According to PBE, Na3Sc3Ag6AsP5 (P3) has a density of 5.331 g/cm³, a mean distance to the nearest neighbour of 2.672 Å, a lattice constant a of 6.821 Å, a lattice constant c of 8.355 Å, a mean distance from As to its 9 nearest neighbours of 2.859 Å and a mean distance from P to its 9 nearest neighbours of 2.788 Å. At the MACE-MPA-0 (machine-learned potential) level, the ZnO (100) surface (P42/mnm) (11.1 Å thick film) shows a surface energy of 0.57 J/m2. According to PBEsol, C substituting for N (site 4 of 4) in alpha-Si3N4 (P31c) (1 in 16) has a largest spin moment on one atom of 0.379 μB. At the PBE level, a neutral interstitial hydrogen atom in cubic CdS (F-43m) (supercell size: 32 atoms, chemical potential limit: S-rich) (remark: doubtful: it includes the strain energy of another functional's geometry) shows a formation energy of 1.94 eV. According to PBE, a neutral N interstitial in GaBNSb (P3m1) (36-atom cell) has a density of states within about 0.4 eV of the Fermi level of 0.148 states/eV per atom. According to PBEsol, SnGeO4 (P21/c) has a lattice constant a of 5.475 Å, a lattice constant b of 4.632 Å, a lattice constant c of 5.482 Å, a density of 6.583 g/cm³, a mean distance to the nearest neighbour of 1.922 Å and a β of the conventional cell of 112.1 °. According to PBE, the ordered PbSe0.5Te0.5 (11-20) surface (R-3m) (8.9 Å thick film) has an electron affinity of 3.75 eV. At the SCAN level, neutral bismuth on the copper site in Cu2SnBi (P-6m2) (32-atom host supercell) shows a density of states within about 0.4 eV of the Fermi level of 0.322 states/eV per atom. At the PBE level, the neutral nitrogen vacancy in ordered Sc0.5Ga0.5N (R-3m) (+1% equibiaxial strain in (0001) ∥ cubic {111}, supercell size: 28 atoms) shows a calculated widest gap near the Fermi level of 0.894 eV and a calculated gap between filled and empty levels of 0.000 eV. According to GLLB-SC, the Cd2ZnSTe2 (010) surface (Cm) (6.6 Å thick film) has a calculated band gap of 2.88 eV. According to PBE+D2, NbMoN2 (P-6m2) has a density of states within about 0.2 eV of the Fermi level of 0.449 states/eV per atom and a mean Fermi velocity of 3.977 10⁵ m/s. At the SevenNet-0+D3(BJ) (machine-learned potential) level, ScInGeSiO7 (P1) shows a bulk modulus of 138 GPa.